Computed values

formula & space group & system & functional & remark & result \\
\hline
V₇Ir & I4/mmm & neutral Ir-on-vanadium antisite (Ir_V) (site 1 of 3), 32 atoms/cell & HSE06 & - & density of states N(E) averaged over approximately EF ± 0.4 eV 0.615 states/eV per atom \\
ZrMo₂N₃ & P6₃/mcm & - & LDA & - & density of states N(E) averaged over approximately EF ± 0.4 eV 0.468 states/eV per atom \\
Sc₂Zr₂BiAs & I4mm & - & r2SCAN+SOC & - & density of states N(E) averaged over approximately EF ± 0.4 eV 0.835 states/eV per atom \\
Sr2Pt3ZnGe4 & C222 & Sn substituting for Ge (site 3 of 3), 1 in 12 & BEEF-vdW & - & density of states N(E) averaged over approximately EF ± 0.4 eV 0.420 states/eV per atom \\
Mo2ReSnS8 & Cm & V substituting for Mo, 1 in 4 & rVV10 & doubtful: it relaxed to a cell whose proportions differ from the given one's by over 8% & density of states N(E) averaged over approximately EF ± 0.4 eV 0.239 states/eV per atom \\
Ag₂Cu₄O₇F & P1 & small pair separation & r2SCAN & - & density of states N(E) averaged over approximately EF ± 0.4 eV 0.427 states/eV per atom; pair association energy (negative favors association) -0.121 eV \\
Hf4S5Se2Te & Cm & As substituting for S (site 2 of 5), 1 in 20 & HSE06+D3(BJ) & - & density of states N(E) averaged over approximately EF ± 0.4 eV 0.066 states/eV per atom \\
HfTaCN & P3m1 & - & mTASK & - & density of states N(E) averaged over approximately EF ± 0.4 eV 0.158 states/eV per atom \\
SrAg₂GaGe & I4mm & Zn replacing Ag (ZnAg), site fraction 1/10 & r2SCAN+SOC & - & density of states N(E) averaged over approximately EF ± 0.4 eV 0.360 states/eV per atom \\
NbVMo8Si6 & C2 & neutral Si vacancy (next to 8 Mo and 2 Si), 32-atom cell & HSE06 & - & density of states N(E) averaged over approximately EF ± 0.4 eV 0.511 states/eV per atom \\
CoNiCuAl & F-43m & Sn substituting for Al, 1 in 8 & r2SCAN & - & density of states N(E) averaged over approximately EF ± 0.4 eV 0.753 states/eV per atom \\
LaAu₂GaSi & P4/nmm & - & r2SCAN+SOC & - & density of states N(E) averaged over approximately EF ± 0.4 eV 0.353 states/eV per atom \\
WAs₂ & C2/m & - & HSEsol & - & density of states N(E) averaged over approximately EF ± 0.4 eV 0.294 states/eV per atom \\
Ni2AgCuAl6 & P3m1 & neutral Al-on-Ni antisite (site 1 of 2), 40-atom cell & r2SCAN & - & density of states N(E) averaged over approximately EF ± 0.4 eV 0.235 states/eV per atom \\
Y₆Bi₂SbO₆ & Fmmm & - & MS0 & - & density of states N(E) averaged over approximately EF ± 0.4 eV 0.134 states/eV per atom \\
ordered In₀.₈Ga₀.₂Te₀.₈Se₀.₂ & Imm2 & neutral In-on-Te antisite (InTe) (site 2 of 4), 30 atoms/cell & PBEsol & - & density of states N(E) averaged over approximately EF ± 0.4 eV 0.368 states/eV per atom \\
Mg₄PdAg₂Sn & R-3m & neutral vacant Mg site (VMg) (14-fold site), 32 atoms/cell & r2SCAN+rVV10 & - & density of states N(E) averaged over approximately EF ± 0.4 eV 0.281 states/eV per atom \\
LaY₅As₆ & C2/m & neutral He interstitial (Heᵢ), 36 atoms/cell & r2SCAN & - & density of states N(E) averaged over approximately EF ± 0.4 eV 0.072 states/eV per atom \\
RuNiCu & P3m1 & Ir replacing Ru (IrRu), site fraction 1/9 & HSE06 & - & density of states N(E) averaged over approximately EF ± 0.4 eV 0.690 states/eV per atom \\
PuZn₂ & Fd-3m & Hf replacing Pu (HfPu), site fraction 1/8 & HSE06 & - & density of states N(E) averaged over approximately EF ± 0.4 eV 0.624 states/eV per atom; spin polarization near EF 18.98 %; total spin magnetic moment of the cell 40.91 μB; largest local magnetic moment (spin contribution) 5.406 μB \\
Li₂CuAgO₄ & Pmm2 & - & OFR2 & - & density of states N(E) averaged over approximately EF ± 0.4 eV 0.408 states/eV per atom \\
CaCu6O8 & Fm-3m & neutral O vacancy, 30-atom cell & HSE06 & - & density of states N(E) averaged over approximately EF ± 0.4 eV 0.309 states/eV per atom \\
Ba₂Au₃Ga₄Ge & C222 & - & r2SCAN+SOC & - & density of states N(E) averaged over approximately EF ± 0.4 eV 0.466 states/eV per atom \\
Ta₇GeCo₄ & Cm & middle dopant pair & r2SCAN & doubtful: the average over energy may be far from the value at the Fermi level itself, and can even change the other way & density of states N(E) averaged over approximately EF ± 0.4 eV 0.841 states/eV per atom \\
ScZrRuFe & F-43m & Hf replacing Zr (HfZr), site fraction 1/8 & r2SCAN+SOC & doubtful & density of states N(E) averaged over approximately EF ± 0.4 eV 0.810 states/eV per atom \\
InNiSn & F-43m & neutral Sn-on-In antisite (SnIn), 24 atoms/cell & WC & - & density of states N(E) averaged over approximately EF ± 0.4 eV 0.390 states/eV per atom \\
TiMo₃Se₅Te₃ & P1 & neutral vacant Mo site (VMo) (site 1 of 3), 24 atoms/cell & rVV10 & - & density of states N(E) averaged over approximately EF ± 0.4 eV 0.713 states/eV per atom \\
HfB₁₂ & Fm-3m & C replacing B (CB), 2.08% C-doped & HSE06 & - & density of states N(E) averaged over approximately EF ± 0.4 eV 0.077 states/eV per atom \\
HfAu₅ & C2/m & - & r2SCAN & - & density of states N(E) averaged over approximately EF ± 0.4 eV 0.399 states/eV per atom \\
Sc₃ZrSn₂ & P-4m2 & Hf replacing Zr (HfZr), site fraction 1/4 & LDA & - & density of states N(E) averaged over approximately EF ± 0.4 eV 0.906 states/eV per atom \\
Y₂Pd₄ZnSi₃ & P-4m2 & neutral vacant Si site (VSi) (5-fold site), 30 atoms/cell & HISS & - & density of states N(E) averaged over approximately EF ± 0.4 eV 0.386 states/eV per atom \\
Zr₂PdAu₃ & P4mm & Cd replacing Pd (CdPd), site fraction 1/4 & PBEsol & - & density of states N(E) averaged over approximately EF ± 0.4 eV 0.476 states/eV per atom \\